Computed values

reaction Ir(EtCp)(cod)* → Ir(EtCp)* + cod* on Ir(111) precovered with 3.7 CO per nm², 1.61 nm² cell, cod: 1,5-cyclooctadiene / rev-vdW-DF2 (remark: the barrier may be too high, as the path starts above the reactants' lowest state; a lower path, on which other bonds change too, may exist; DFT didn't follow the whole path) / iridium-carbon distance in the activated complex (bond being broken): 2.27 Å / absolute value of the transition-state imaginary frequency, frozen slab: 157 cm⁻¹ / net Bader charge of the adsorbate at the transition state: 0.61 e / ZPE(TS) − ZPE(reactant state): -0.13 eV